Simulation summary

When TlGa3AlP5 [R3m] is calculated with PBEsol, the calculated smallest direct gap is 0.580 eV.

We ran PBEsol on MgZnO2 [P3m1] and found that its static dielectric constant is 8.

When zinc-blende AlSb ((001) biaxial strain, ε = -3%) is calculated with LDA, the lowest optical phonon at the zone centre (negative if imaginary) is 323.7 cm⁻¹, the mean electronic relative permittivity is 11.69 and the long-wavelength refractive index (mean over directions) is 3.418. When unstrained AlSb (F-43m) is measured, the electronic permittivity is 10.24 (300 K) and the refractive index is 3.14 (high-frequency optical limit).

When tetragonal perovskite TiBaO₃ (shear strain of +3.6% between the [110] and [001] directions) is calculated with GW (G₀W₀@PBE) (remark: doubtful: the cells may differ in a second way, such as a distortion that only some of them made, so their differences needn't come from the stated change), the calculated smallest direct gap is 4.125 eV. Experiment gives unstrained TiBaO3 (tetragonal, P4mm) a smallest direct gap of 3.05 eV (single crystal, 298 K, from k^2 extrapolation, optical absorption edge).

We ran GW (G₀W₀@PBE) on RbLaF4 [R-3m] (+1.6% biaxial strain in the (0001) plane) (remark: doubtful) and found that its calculated smallest direct gap is 13.78 eV.

We ran PBE on hexagonal PbZnTi₄C₂ [P-6m2] and found that its density is 6.817 g/cm³, its mean distance to the nearest neighbour is 2.341 Å, its lattice constant a is 3.149 Å, its lattice constant c is 13.85 Å and its mean distance from the Pb site to its 6 nearest neighbours is 3.048 Å.

When tetragonal AuGd₂As₄ [P-4m2] is calculated with PBEsol, the magnetic moment is 2.0 μB/atom.

We ran PBEsol on Sr2TiRuO6 [P4/mmm] (+1.2% biaxial strain in the (100) plane) and found that its density of states within about 0.2 eV of the Fermi level is 0.362 states/eV per atom, its spin polarisation near the Fermi level is 11.74 % and its largest spin moment on one atom is 0.279 μB.